DFT results

HSE06 predicts that Mg₃H₄Se₅ in P3̄m1 (at 4 GPa) has a calculated E_gap of 3.24 eV.
HSEsol predicts that YRbTe₂ in P6₃/mmc has a calculated E_gap of 1.95 eV.
PBE predicts that tetragonal zircon VBiO₄ (+1.2% uniaxial strain along [110]) has a calculated E_gap of 2.66 eV.
r²SCAN gives Zn2AsF in R3m (at 5 GPa) a calculated E_gap of 0.28 eV.
LDA gives TaNb3Co8 in P-4m2 (-3% biaxial strain in the (001) plane, other dimensions held) a calculated E_gap of 0.00 eV.
LDA gives Ga2AlSb3 in Cm (remark: doubtful: the gap is so narrow that the bands may be crossed or inverted) a calculated E_gap of 0.06 eV.
HSE06@PBE predicts that SnSrCO in P3m1 has a calculated E_gap of 1.27 eV.
PBE+D3(BJ) gives In₂MgN₂F₂ in F4̄3m a calculated E_gap of 0.00 eV.